Calculated properties

[r²SCAN+U] CoTi3V2P6O24 (P1): Co 3d PDOS per atom integrated over occupied states = 7.2, barycentre of the filled part of the Co 3d band referenced to the valence band edge Ev = -3.00 eV, Ti 3d PDOS per atom integrated over occupied states = 1.9, barycentre of the filled part of the Ti 3d band referenced to the valence band edge Ev = -6.16 eV, V 3d PDOS per atom integrated over occupied states = 3.4, barycentre of the filled part of the V 3d band referenced to the valence band edge Ev = -0.86 eV
[r2SCAN] Zr4Cu3Ga (Pmm2): Ga 4p PDOS per atom integrated over occupied states = 2.6, normalized first moment of the occupied Ga 4p projected density of states about EF = -2.40 eV
[r2SCAN] ZnSrAs2O7 (P21/c): O 2p PDOS per atom integrated over occupied states = 5.1, barycentre of the filled part of the O 2p band referenced to the valence band edge Ev = -2.32 eV
[r2SCAN] Zr3GeB (Cmcm): B 2p PDOS per atom integrated over occupied states = 2.5, normalized first moment of the occupied B 2p projected density of states about EF = -1.86 eV
[r2SCAN] ScAg7F12 (R-3): Ag 4d PDOS per atom integrated over occupied states = 9.7, normalized first moment of the occupied Ag 4d projected density of states about EF = -1.62 eV, Sc 3d PDOS per atom integrated over occupied states = 1.0, normalized first moment of the occupied Sc 3d projected density of states about EF = -4.62 eV, F 2p PDOS per atom integrated over occupied states = 5.7, normalized first moment of the occupied F 2p projected density of states about EF = -4.02 eV
[r2SCAN] ErLaS3 (P21/m): La 5d PDOS per atom integrated over occupied states = 1.7, La 4f PDOS per atom integrated over occupied states = 0.2, barycentre of the filled part of the La 4f band referenced to the valence band edge Ev = -1.72 eV, Er 5d PDOS per atom integrated over occupied states = 1.8, S 3p PDOS per atom integrated over occupied states = 4.7, barycentre of the filled part of the S 3p band referenced to the valence band edge Ev = -2.16 eV
[r²SCAN+rVV10] Sc3SbTe3 (I4132): Te 5s PDOS per atom integrated over occupied states = 1.8, normalized first moment of the occupied Te 5s projected density of states about EF = -11.23 eV, Te 5p PDOS per atom integrated over occupied states = 4.6, normalized first moment of the occupied Te 5p projected density of states about EF = -2.78 eV
[r²SCAN+rVV10] Ag2Rb2GeS4 (C2/c): Ge 4p PDOS per atom integrated over occupied states = 2.2, S 3p PDOS per atom integrated over occupied states = 4.9, barycentre of the filled part of the S 3p band referenced to the valence band edge Ev = -2.33 eV
[r²SCAN+rVV10] Bi3CuBa (Pmn21): Bi 6p PDOS per atom integrated over occupied states = 3.6, normalized first moment of the occupied Bi 6p projected density of states about EF = -2.59 eV
[r2SCAN] PbSnAs2O8 (C2/m): Pb 6s PDOS per atom integrated over occupied states = 1.9, barycentre of the filled part of the Pb 6s band referenced to the valence band edge Ev = -4.73 eV, Pb 6p PDOS per atom integrated over occupied states = 0.7, barycentre of the filled part of the Pb 6p band referenced to the valence band edge Ev = -2.74 eV, Sn 5s PDOS per atom integrated over occupied states = 0.6, barycentre of the filled part of the Sn 5s band referenced to the valence band edge Ev = -7.33 eV
[r2SCAN] PtLi2K3F9 (P-3m1): K 3p PDOS per atom integrated over occupied states = 6.0, barycentre of the filled part of the K 3p band referenced to the valence band edge Ev = -10.25 eV, Pt 5d PDOS per atom integrated over occupied states = 7.4, barycentre of the filled part of the Pt 5d band referenced to the valence band edge Ev = -3.17 eV, F 2p PDOS per atom integrated over occupied states = 5.7, barycentre of the filled part of the F 2p band referenced to the valence band edge Ev = -2.31 eV
[r2SCAN] TaTi2La3O11 (Pmc21): La 5d PDOS per atom integrated over occupied states = 1.1, barycentre of the filled part of the La 5d band referenced to the valence band edge Ev = -2.52 eV, La 4f PDOS per atom integrated over occupied states = 0.2, barycentre of the filled part of the La 4f band referenced to the valence band edge Ev = -1.37 eV, Ti 3d PDOS per atom integrated over occupied states = 2.0, barycentre of the filled part of the Ti 3d band referenced to the valence band edge Ev = -2.81 eV
[r²SCAN+rVV10] C4H12Cl3N4O2Rh (P-1): N 2p PDOS per atom integrated over occupied states = 3.8, barycentre of the filled part of the N 2p band referenced to the valence band edge Ev = -6.09 eV, H 1s PDOS per atom integrated over occupied states = 0.5, barycentre of the filled part of the H 1s band referenced to the valence band edge Ev = -6.21 eV, Cl 3p PDOS per atom integrated over occupied states = 5.6, barycentre of the filled part of the Cl 3p band referenced to the valence band edge Ev = -1.70 eV
[r2SCAN] Au2Cs3O4 (C2): Cs 5p PDOS per atom integrated over occupied states = 5.9, barycentre of the filled part of the Cs 5p band referenced to the valence band edge Ev = -8.35 eV, Au 5d PDOS per atom integrated over occupied states = 9.0, barycentre of the filled part of the Au 5d band referenced to the valence band edge Ev = -4.00 eV, O 2p PDOS per atom integrated over occupied states = 5.1, barycentre of the filled part of the O 2p band referenced to the valence band edge Ev = -2.70 eV
[r²SCAN+rVV10] PaKCs2S4 (P2/m): Cs 5p PDOS per atom integrated over occupied states = 6.0, barycentre of the filled part of the Cs 5p band referenced to the valence band edge Ev = -8.20 eV, K 3p PDOS per atom integrated over occupied states = 6.0, barycentre of the filled part of the K 3p band referenced to the valence band edge Ev = -12.42 eV, Pa 6d PDOS per atom integrated over occupied states = 2.7, Pa 5f PDOS per atom integrated over occupied states = 1.7
[r²SCAN+rVV10] CdK2SbH (P21/m): Sb 5p PDOS per atom integrated over occupied states = 4.7, barycentre of the filled part of the Sb 5p band referenced to the valence band edge Ev = -1.22 eV, H 1s PDOS per atom integrated over occupied states = 1.6, barycentre of the filled part of the H 1s band referenced to the valence band edge Ev = -3.32 eV